Relaxed structures from a DFT study of the gas-phase protolysis MoBr4 + CH3OH → Mo(CH3O)Br3 + HBr

They can include metastable forms and fragments. Learned potentials proposed many of the starting structures.

A free molecule (3 Br, 1 C, 3 H, 1 Mo and 1 O atoms, triplet), relaxed in ωB97X-D3(BJ):
9
pbc="F F F"
Mo 0.802 -1.121 -0.145
Br -0.156 -3.301 -0.274
Br 1.085 -0.835 2.212
Br 3.039 -0.932 -0.947
C -0.984 1.289 -0.134
H -2.062 1.176 -0.328
H -0.623 2.223 -0.589
H -0.8 1.305 0.95
O -0.301 0.195 -0.746

A free molecule (3 Br, 1 C, 3 H, 1 Mo and 1 O atoms, singlet), relaxed in ωB97X-D3(BJ):
9
pbc="F F F"
Mo 0.94 -0.94 0.002
Br -0.525 -2.791 -0.332
Br 1.396 -0.902 2.341
Br 2.972 -1.408 -1.137
C -1.015 1.232 -0.15
H -1.863 0.551 -0.328
H -1.154 2.151 -0.736
H -0.956 1.484 0.921
O 0.206 0.623 -0.58

The reactants' complex (4 Br, 1 C, 4 H, 1 Mo and 1 O atoms, triplet), relaxed in ωB97X-D3(BJ):
11
pbc="F F F"
Mo 0.166 -1.027 -1.148
Br -0.891 -2.847 0
Br -1.091 0.659 -2.27
Br 2.366 -0.444 -0.439
Br 0.811 -2.261 -3.1
C -0.125 1.359 1.133
H -0.154 1.999 0.243
H -0.831 1.74 1.884
H 0.898 1.33 1.535
O -0.542 0.051 0.707
H -0.606 -0.559 1.454
